When electron carriers in ordered CdTe<sub>0.5</sub>Se<sub>0.5</sub> in R3m is calculated with HSE06 + spin-orbit coupling, the S (600 K, doping 1e+18 cm⁻³) is -303 uV/K and the S (600 K, doping 1e+19 cm⁻³) is -132 uV/K. When BaB<sub>4</sub>S<sub>7</sub> in Pmn2<sub>1</sub> (temperature: 600 K) is calculated with r²SCAN, the lattice heat conductivity is 3.0 W/m·K, the isotopically pure lattice thermal conductivity is 3.1 W/m·K, the κ<sub>L</sub> at 100 nm grain size is 2.2 W/m·K, the thermal diffusivity of the lattice is 1.3 mm²/s, the C<sub>V</sub> is 2.27 MJ/(m³ K) and the heat-capacity-weighted mean anharmonic linewidth relative to frequency (%) is 2.1. When B2 nickel monoaluminide is calculated with r²SCAN, the average self-force constant of Ni is 112 N/m and the average self-force constant of Al is 156 N/m. We ran r²SCAN on La2AgS4 in P21/c (at 300 K) and found that its lattice heat conductivity is 0.63 W/m·K, its isotopically pure lattice thermal conductivity is 0.63 W/m·K, its κ<sub>L</sub> at 100 nm grain size is 0.58 W/m·K, its thermal diffusivity of the lattice is 0.38 mm²/s, its C<sub>V</sub> is 1.66 MJ/(m³ K) and its heat-capacity-weighted mean anharmonic linewidth relative to frequency (%) is 5.0.